Simulation summary

the gas-phase dissociation WF5(OEt)⁻ → WF5⁻ + OEt / ωB97M-V//ωB97X-D3(BJ) (remark: not checked against measurements; a structure keeps a stray imaginary mode) / dissociation energy at 0 K: 3.93 eV
beta-trisilicon tetranitride in P63/m, As-on-N substitution, charge +1, spin 1/2, on the N site with 3 Si at a mean 1.73 Å, about C3h symmetry, nucleus: Si with 4 N at 1.72 to 1.74 Å, 3.98 Å from the atom with the most spin, mean of 6 alike / PBEsol on HSE06 geometries (remark: this charge is never the stable one; the isotropic part lacks core polarization) / isotropic ²⁹Si hyperfine coupling a: -0.92 MHz / axial ²⁹Si hyperfine coupling b (A∥ = a + 2b): -0.20 MHz